First-principles data

[PBEsol on HSE06 geometries] monoclinic HfO2 (P2_1/c), Sr–Zr defect pair (Sr_Hf–Zr_Hf), charge -1, spin 1/2, about C1 symmetry, nucleus: Sr with 7 O at 2.28 to 2.48 Å, part of the defect, 2.37 Å from the atom with the most spin (remark: the isotropic part lacks core polarization): isotropic ⁸⁷Sr hyperfine coupling constant = -13.4 MHz, dipolar hyperfine coupling constant T of ⁸⁷Sr (A∥ = a_iso + 2T) = -5.99 MHz
[HSE06 ΔSCF on r2SCAN+rVV10 geometries] clean β-Ga2O3(010) slab, surface Ga atom (bonded to 3 O, and to F of the adsorbate; 0.3 Å below the adsorbate-free surface's top heavy atom; one of 2 alike) beside reacted SiF4 (split into F3Si (on Ga and O) and F (on Ga)), areal coverage of 0.73 per square nanometer (remark: its lab check passed, but had no case like this; the surface is metastable, as it has a lower form; other products may be lower): Ga 2p3/2 CLS relative to the substrate component = 0.49 eV
[rev-vdW-DF2] CuCl* → Cu* + Cl*, θ-CuAl2(001), Al-terminated, 6.2 C2H5·nm⁻² pre-adsorbed, slab cell with a surface area of 1.46 nm² (remark: this method missed its lab check on clean surfaces' barriers; the surface itself rearranges; the layer rearranges into a lower form than its reference; an adsorbed atom has sunk below the surface; the layer has a lower arrangement that the search missed): activation energy of the reverse reaction from the separately adsorbed products = 1.23 eV
[RPBE//rev-vdW-DF2] reaction Ti(C6H6)2* → Ti(cyclo[CCHCHCHCHCH])(C6H6)* + H* on Si/Ti-terminated Ti5Si3(0001) (remark: the program warned about an electronic state): forward barrier Ea,fwd, referenced to the adsorbed reactant = 0.33 eV, ETS relative to the gas-phase reactant = -0.17 eV
[r2SCAN+rVV10//rev-vdW-DF2] Ru(PF3) on Ru/Si-terminated RuSi(110) (CsCl type) with 6.2 P/nm² precoverage, slab cell with a surface area of 0.97 nm² (remark: the same calculation in rev-vdW-DF2 missed its lab check on clean surfaces): ΔE_form (ref. Ru(s), HF(g), PH3(g), H2(g)) = -2.57 eV, change in adsorption energy relative to the clean surface (positive = weaker binding) = -1.01 eV
[r2SCAN+rVV10] GeSe2 with an amorphous structure, reaction Ge-Se + HBr → Ge-Br + H-Se of one molecule with one Ge-Se bond, pre-reaction complex, site: 2.44 Å Ge–Se bond selected for low product energy, Ge coordinated by 2 Se, leaving Se by 2 Ge, angle to the bond 94° (remark: a learned potential made the glass): net atomic charge on the attacked Ge (Bader) = 0.71 e, leaving Se Bader charge = -0.53 e, net atomic charge of the molecule's Br from Bader analysis = -0.32 e, Bader charge on the transferred H atom = 0.20 e
[r2SCAN on HSE06 geometries] C (Fd-3m), Zr on a lattice site (Zr_C), charge -1, spin 1/2, about D2d symmetry, nucleus: C with 4 C at 1.53 to 1.55 Å, 4.38 Å from the atom with the most spin, mean of 8 alike: Voronoi spin population of the atom = 0.002 electrons
[LC-ωPBE-D3(BJ)/SMD//B3LYP-D4] water-induced splitting of the B(OH)2-OSi(OH)3 cluster (borosilicate glass model) at its B-O linkage in aqueous medium, +6 explicit H2O, pure H2O, associative (remark: this method missed its lab check): G(reactant complex) − G(separated reactants) at 25 °C = 9.0 kJ/mol, G(TS1) − G(separated reactants) for B–O formation at 25 °C = 38.5 kJ/mol, Gibbs free energy of the first intermediate (adduct) relative to the separated reactants at 25 °C = 25.6 kJ/mol, free energy of intermediate 2 (an adduct) with respect to the isolated reactants at 25 °C = 27.5 kJ/mol, relative Gibbs energy of the third transition state (hydrogen transfer, 25 °C, separated reactants = 0) = 37.5 kJ/mol, Gibbs free energy of the third intermediate (adduct) relative to the separated reactants at 25 °C = 37.5 kJ/mol
[DFT (r2SCAN)] interstitially incorporated Ca in amorphous La2Si2O7, in the 0 charge state, mean over the most stable site of each cell (remark: not checked against measurements; a learned potential made the glass): solution energy with bulk calcium as the reference state = -1.04 eV, solution energy referenced to the isolated Ca atom = -3.15 eV
[DFT (r2SCAN)] amorphous indium gallium zinc oxide with an atomic ratio of In:Ga:Zn = 4:1:1, Zn atom (neighbours O at 1.91, 2.02, 2.16 and 2.16 Å; H at 1.73 Å; nearest metal In at 2.98 Å; 1.73 Å from the defect) at an O vacancy with one H 3.6 Å away (charge -1; as H on metal; the missing O was bonded to 2 In, 1 Ga and 1 Zn; the metals nearest to the vacant site are Zn at 1.8 Å, In at 1.8 Å, Zn at 2.5 Å, In at 2.7 Å and In at 3.5 Å) (remark: not checked against measurements; a learned potential made the glass; it may ionize in a larger cell; metals trap two of the electrons, and in HSE06 such forms are almost never as stable as charge +1; without the cell's charged background, about 0.2 eV higher per unit of positive charge; with the core hole its sign may differ): initial-state Zn 1s core-level shift (CLS) from the mean Zn binding energy in the defect-free film = 0.25 eV, initial-state Zn 1s core-level binding energy shift relative to the same atom in the defect-free structure = 0.37 eV
[DFT-PBEsol] GaP, Ga-site Ru (Ru_Ga), in the q = +1 charge state (remark: from a small supercell, whose images affect the defect strongly): diagonal element of the isotropic on-site force-constant matrix of Ru = 19.2 eV/Å²
[ωB97M-V/SMD//B3LYP-D4] Si-Si oxidation in the Si(SiH3)F2-SiH3 silicon cluster model by H2O2(aq), stepwise oxidation mechanism, 4 additional explicit waters, etchant concentration 1 mol/L (remark: this method missed its lab check): electronic complexation energy (reactant complex minus separated reactants) = -29.5 kJ/mol, ΔEel(separated reactants → TS1, Si–O formation + H transfer) = -17.0 kJ/mol, electronic energy of INT (adduct) relative to infinitely separated reactants = -23.4 kJ/mol, ΔEel of the second saddle point vs. separated reactants, Si-O forms, Si-Si breaks, O-O breaks and H transfer = 6.5 kJ/mol, electronic energy ΔE of the product complex referenced to the free reactants = -587.3 kJ/mol